We ran r²SCAN+rVV10 on Cr_Cd (q = 0) in CdCrF₆ (space group #148) (32-atom cell) and found that its cell spin magnetic moment is 12 μ_B and its maximum local spin moment is 2.582 μ_B. When v_O (q = 0) (next to 2 Ti and 1 W) in W₂TiVO₈ (space group #10) (24-atom cell) is calculated with HSE12s (remark: not the ground state), the cell spin magnetic moment is 8 μ_B and the maximum local spin moment is 1.952 μ_B. We ran r²SCAN on a neutral As vacancy (site 3 of 7) in InGa4Al2As7 (space group R3m) (42-atom cell) (remark: doubtful: the moment doesn't fit the electron count, so bands are partly filled on this k-mesh) and found that its cell spin magnetic moment is 0.875 μ_B and its maximum local spin moment is 0.096 μ_B. When V_Mg (q = 0) in Mg₆NiO₈ (space group #225) (30-atom cell) is calculated with GGA-PBEsol, the cell spin magnetic moment is 2 μ_B and the maximum local spin moment is 0.268 μ_B.